Computed values

According to ωB97M-V//PBE0-D3(BJ), the gas-phase reaction Al(C2H5)2F → AlH(C2H5)F + C2H4 (remark: this method missed its lab check) has a reaction enthalpy at 298 K of 123.4 kJ/mol. According to r2SCAN molecular dynamics, one impact of a neutral 25 eV He atom on bare W(100) (incident along the normal, on a line that passes 0.46 Å from W at the top and 1.80 Å from W 1.5 Å below the top, slab at 0 K, depths below the host's highest atom, negative above it) (remark: one trajectory, not a mean) has a kinetic energy of the projectile (at 0.4 fs) of 24.98 eV, a kinetic energy of the projectile (at 2.2 fs) of 24.91 eV, a kinetic energy of the projectile (at 4.1 fs) of 24.76 eV, a kinetic energy of the projectile (at 6 fs) of 23.53 eV, a kinetic energy of the projectile (at 8.5 fs) of 4.43 eV and a kinetic energy of the projectile (at 11 fs) of 21.03 eV.